CaV2O6 (calcium metavanadate) (C2/c) by DFT (r2SCAN) → constant-volume specific heat capacity at 298 K 0.687 kJ/(kg K)
post-spinel manganese(II,III) oxide by r²SCAN+U → constant-volume specific heat capacity at 298 K 0.600 kJ/(kg K)
Cs4USe5 (I4) by r²SCAN+rVV10 → constant-volume specific heat capacity at 298 K 0.209 kJ/(kg K)
RbMnF4 (P21/c) by r²SCAN+U → constant-volume specific heat capacity at 298 K 0.595 kJ/(kg K)
ZnBe3O4 (I-42m) by DFT (r2SCAN) → constant-volume specific heat capacity at 298 K 0.757 kJ/(kg K)
CdGaPS (R3m) by DFT (r2SCAN) → constant-volume specific heat capacity at 298 K 0.367 kJ/(kg K)
DyZnPO (R-3m) by DFT (r2SCAN) → constant-volume specific heat capacity at 298 K 0.318 kJ/(kg K)
SrCaFe(PO4)2 (P-1) by r²SCAN+U → constant-volume specific heat capacity at 298 K 0.599 kJ/(kg K)
CaH4C4O6 (calcium tartrate) (C222_1) by DFT (r2SCAN) → constant-volume specific heat capacity at 298 K 0.920 kJ/(kg K)
Ca2CdSb2 (Pnma) by r²SCAN+rVV10 → constant-volume specific heat capacity at 298 K 0.277 kJ/(kg K)
SrBiSbO6 (P-31c) by DFT (r2SCAN) → constant-volume specific heat capacity at 298 K 0.336 kJ/(kg K)
LiBeN (P2_1/c) by DFT (r2SCAN) → constant-volume specific heat capacity at 298 K 1.48 kJ/(kg K)
AgMo3O6(PO4)2 (P2_1/m) by r²SCAN+U → constant-volume specific heat capacity at 298 K 0.503 kJ/(kg K)
Sr3GaN3 (P63/m) by DFT (r2SCAN) → constant-volume specific heat capacity at 298 K 0.399 kJ/(kg K)
PH4Br (P4/nmm) by r²SCAN+rVV10 → constant-volume specific heat capacity at 298 K 0.656 kJ/(kg K)
RbAu3S2 (P-3m1) by r²SCAN+rVV10 → constant-volume specific heat capacity at 298 K 0.190 kJ/(kg K)
InGeS3 (P-31m) by r²SCAN+rVV10 → constant-volume specific heat capacity at 298 K 0.396 kJ/(kg K)
stillwellite-type strontium borophosphate by DFT (r2SCAN) → constant-volume specific heat capacity at 298 K 0.579 kJ/(kg K)
BaB2Se6 (Cmce) by DFT (r2SCAN) → constant-volume specific heat capacity at 298 K 0.306 kJ/(kg K)
NaAgZr2F11 (P-1) by DFT (r2SCAN) → constant-volume specific heat capacity at 298 K 0.611 kJ/(kg K)
In3AsSe3 (Cm) by r²SCAN+rVV10 → constant-volume specific heat capacity at 298 K 0.254 kJ/(kg K)
huntite-type YAB by DFT (r2SCAN) → constant-volume specific heat capacity at 298 K 0.715 kJ/(kg K)
MnGeO3 (C2/c) by r²SCAN+U → constant-volume specific heat capacity at 298 K 0.535 kJ/(kg K)
Zn3Al2Te6 (R3) by r²SCAN+rVV10 → constant-volume specific heat capacity at 298 K 0.256 kJ/(kg K)